First-principles data

With G0W0 with the Wannier-Mott model (from r²SCAN), we obtain for Ga2 N2 O1 Zn1 (space group P3m1, trigonal) (remark: with the binding by the Wannier-Mott model) a calculated optical gap by G0W0 and the Bethe-Salpeter equation of 2.16 eV and an energy of the lowest direct exciton by G0W0 and the Bethe-Salpeter equation of 2.16 eV.
Calculations on Be6 O8 Si1 (space group Cmc2_1, orthorhombic) with G0W0 with the Bethe-Salpeter equation (from r²SCAN) yield a calculated optical gap by G0W0 and the Bethe-Salpeter equation of 9.42 eV, an energy of the lowest direct exciton by G0W0 and the Bethe-Salpeter equation of 9.42 eV and a calculated binding energy of the exciton that the optical gap counts of 0.91 eV.
Calculations on As8 O12 S10 (space group Cm, monoclinic) with G0W0 with the Bethe-Salpeter equation (from r²SCAN) yield a calculated optical gap by G0W0 and the Bethe-Salpeter equation of 1.29 eV, an energy of the lowest direct exciton by G0W0 and the Bethe-Salpeter equation of 1.29 eV and a calculated binding energy of the exciton that the optical gap counts of 1.33 eV.
With G0W0 with the Wannier-Mott model (from r²SCAN), we obtain for Ga2 In1 N3 (space group Cmc2_1, orthorhombic) (remark: with the binding by the Wannier-Mott model) a calculated optical gap by G0W0 and the Bethe-Salpeter equation of 2.08 eV and an energy of the lowest direct exciton by G0W0 and the Bethe-Salpeter equation of 2.08 eV.
Calculations on Si3O6I (space group C2/m) with G0W0 with the Bethe-Salpeter equation (from r²SCAN) yield a calculated optical gap by G0W0 and the Bethe-Salpeter equation of 1.82 eV, an energy of the lowest direct exciton by G0W0 and the Bethe-Salpeter equation of 1.92 eV and a calculated binding energy of the exciton that the optical gap counts of 2.69 eV.
Calculations on thoreaulite (SnTa2O6) with G0W0 with the Bethe-Salpeter equation (from r²SCAN) yield a calculated optical gap by G0W0 and the Bethe-Salpeter equation of 3.44 eV, an energy of the lowest direct exciton by G0W0 and the Bethe-Salpeter equation of 3.47 eV and a calculated binding energy of the exciton that the optical gap counts of 0.32 eV.
With G0W0 with the Wannier-Mott model (from r²SCAN), we obtain for zinc-blende beryllium selenide (space group F-43m, cubic) (remark: estimated for the indirect exciton, with the direct one at 5.99 eV, and with the binding by the Wannier-Mott model) a calculated optical gap by G0W0 and the Bethe-Salpeter equation of 4.21 eV. Experimentally, it has a band gap of 4.2 eV.
With G0W0 with the Bethe-Salpeter equation (from r²SCAN), we obtain for Ca1 O6 Sn1 Ti2 (space group Pmc2_1, orthorhombic) (remark: estimated for the indirect exciton, with the direct one at 2.95 eV) a calculated optical gap by G0W0 and the Bethe-Salpeter equation of 2.80 eV.
Calculations on Al1 F4 H2 K2 Na1 (space group I4/mmm, tetragonal) with G0W0 with the Bethe-Salpeter equation (from r²SCAN) (remark: estimated for the indirect exciton, with the direct one at 8.63 eV) yield a calculated optical gap by G0W0 and the Bethe-Salpeter equation of 8.44 eV.
Calculations on Br4 Cl2 Er1 Li2 Rb1 (space group C2, monoclinic) with G0W0 with the Bethe-Salpeter equation (from r²SCAN) (remark: 4f levels left out) yield a calculated optical gap by G0W0 and the Bethe-Salpeter equation of 6.40 eV, an energy of the lowest direct exciton by G0W0 and the Bethe-Salpeter equation of 6.40 eV and a calculated binding energy of the exciton that the optical gap counts of 1.53 eV.
Calculations on Ca1 Hg1 O6 Ti2 (space group P4_2/nmc, tetragonal) with G0W0 with the Wannier-Mott model (from r²SCAN) (remark: with the binding by the Wannier-Mott model) yield a calculated optical gap by G0W0 and the Bethe-Salpeter equation of 3.15 eV and an energy of the lowest direct exciton by G0W0 and the Bethe-Salpeter equation of 3.15 eV.
With G0W0 with the Bethe-Salpeter equation (from r²SCAN), we obtain for SbAs9Cl26 (space group P1) a calculated optical gap by G0W0 and the Bethe-Salpeter equation of 2.27 eV, an energy of the lowest direct exciton by G0W0 and the Bethe-Salpeter equation of 2.27 eV and a calculated binding energy of the exciton that the optical gap counts of 1.33 eV.
Calculations on HgTc2O8 (space group P-3) with G0W0 with the Bethe-Salpeter equation (from r²SCAN) (remark: estimated for the indirect exciton, with the direct one at 3.19 eV) yield a calculated optical gap by G0W0 and the Bethe-Salpeter equation of 3.07 eV.
With G0W0 with the Bethe-Salpeter equation (from r²SCAN), we obtain for Be2 Pt1 S3 (space group P-4m2, tetragonal) (remark: estimated for the indirect exciton, with the direct one at 2.46 eV) a calculated optical gap by G0W0 and the Bethe-Salpeter equation of 2.15 eV.
Calculations on O9 Sc2 Ti3 (space group C2/c, monoclinic) with G0W0 with the Bethe-Salpeter equation (from r²SCAN) (remark: estimated for the indirect exciton, with the direct one at 3.94 eV) yield a calculated optical gap by G0W0 and the Bethe-Salpeter equation of 3.81 eV.
Calculations on zircon-type yttrium arsenate with G0W0 with the Bethe-Salpeter equation (from r²SCAN) yield a calculated optical gap by G0W0 and the Bethe-Salpeter equation of 6.43 eV, an energy of the lowest direct exciton by G0W0 and the Bethe-Salpeter equation of 6.43 eV and a calculated binding energy of the exciton that the optical gap counts of 0.76 eV.
With G0W0 with the Bethe-Salpeter equation (from r²SCAN), we obtain for F6 Ge1 O18 S6 Se2 Te2 (space group P-1, triclinic) a calculated optical gap by G0W0 and the Bethe-Salpeter equation of 2.12 eV, an energy of the lowest direct exciton by G0W0 and the Bethe-Salpeter equation of 2.12 eV and a calculated binding energy of the exciton that the optical gap counts of 1.59 eV.